DFT results

crystal	space group	system	method	result
Ti2Ni	I4/mmm	-	DFT-r2SCAN	product of resistivity and electron mean free path in the ab plane 9.327 10⁻¹⁶ Ω m²; bulk resistivity × MFP, c direction 12.40 10⁻¹⁶ Ω m²
ZrPdSi2	R-3m	-	DFT-r2SCAN	product of resistivity and electron mean free path in the ab plane 27.70 10⁻¹⁶ Ω m²; bulk resistivity × MFP, c direction 21.08 10⁻¹⁶ Ω m²
fcc Al	-	-3.6% [111] uniaxial strain	WC	product of resistivity and electron mean free path in the ab plane 4.883 10⁻¹⁶ Ω m²; bulk resistivity × MFP, c direction 5.336 10⁻¹⁶ Ω m²
YRu2GaSi	I4mm	-	DFT-PBEsol	product of resistivity and electron mean free path in the ab plane 17.96 10⁻¹⁶ Ω m²; bulk resistivity × MFP, c direction 84.82 10⁻¹⁶ Ω m²; Voigt-Reuss-Hill Poisson ratio ν_VRH 0.352; longitudinal sound velocity vl (polycrystalline) 5.193 km/s; polycrystalline shear wave velocity 2.481 km/s; θD^el 323.8 K
NbPt3	I4/mmm	-	DFT-r2SCAN	product of resistivity and electron mean free path in the ab plane 12.85 10⁻¹⁶ Ω m²; bulk resistivity × MFP, c direction 12.04 10⁻¹⁶ Ω m²
PdCu3	I4/mmm	-	BEEF-vdW	product of resistivity and electron mean free path in the ab plane 9.210 10⁻¹⁶ Ω m²; bulk resistivity × MFP, c direction 7.838 10⁻¹⁶ Ω m²
RhNi2Al3	P4/mmm	-	DFT-PBEsol	product of resistivity and electron mean free path in the ab plane 10.04 10⁻¹⁶ Ω m²; bulk resistivity × MFP, c direction 9.941 10⁻¹⁶ Ω m²; Voigt-Reuss-Hill Poisson ratio ν_VRH 0.291; longitudinal sound velocity vl (polycrystalline) 6.688 km/s; polycrystalline shear wave velocity 3.630 km/s; θD^el 523.4 K
CuPd	P3m1	-	DFT-r2SCAN	product of resistivity and electron mean free path in the ab plane 6.725 10⁻¹⁶ Ω m²; bulk resistivity × MFP, c direction 14.01 10⁻¹⁶ Ω m²
Nb2GaC	R3m	-	DFT-r2SCAN	product of resistivity and electron mean free path in the ab plane 9.659 10⁻¹⁶ Ω m²; bulk resistivity × MFP, c direction 39.52 10⁻¹⁶ Ω m²
Ta3In	P4/mmm	-	DFT-r2SCAN	product of resistivity and electron mean free path in the ab plane 14.56 10⁻¹⁶ Ω m²; bulk resistivity × MFP, c direction 25.37 10⁻¹⁶ Ω m²
RhIr2	I4/mmm	-	DFT-PBEsol	product of resistivity and electron mean free path in the ab plane 3.894 10⁻¹⁶ Ω m²; bulk resistivity × MFP, c direction 4.689 10⁻¹⁶ Ω m²
PtCu	P4/mmm	on the lattice of PtPd	DFT-PBEsol	product of resistivity and electron mean free path in the ab plane 6.272 10⁻¹⁶ Ω m²; bulk resistivity × MFP, c direction 11.51 10⁻¹⁶ Ω m²
Ca2Cu3Sb	R-3m	-	DFT-PBEsol	product of resistivity and electron mean free path in the ab plane 23.74 10⁻¹⁶ Ω m²; bulk resistivity × MFP, c direction 10.30 10⁻¹⁶ Ω m²; Voigt-Reuss-Hill Poisson ratio ν_VRH 0.297; longitudinal sound velocity vl (polycrystalline) 4.412 km/s; polycrystalline shear wave velocity 2.369 km/s; θD^el 296.8 K
CaAl3Zn	I4mm	-	DFT-PBEsol	product of resistivity and electron mean free path in the ab plane 15.43 10⁻¹⁶ Ω m²; bulk resistivity × MFP, c direction 66.17 10⁻¹⁶ Ω m²; Voigt-Reuss-Hill Poisson ratio ν_VRH 0.197; longitudinal sound velocity vl (polycrystalline) 6.451 km/s; polycrystalline shear wave velocity 3.964 km/s; θD^el 484.6 K
Hf2S	P-3m1	-	DFT-PBEsol	product of resistivity and electron mean free path in the ab plane 31.90 10⁻¹⁶ Ω m²; bulk resistivity × MFP, c direction 17.36 10⁻¹⁶ Ω m²
VIr	I4_1/amd	at the lattice parameters of TaIr	DFT-PBEsol	product of resistivity and electron mean free path in the ab plane 9.474 10⁻¹⁶ Ω m²; bulk resistivity × MFP, c direction 8.010 10⁻¹⁶ Ω m²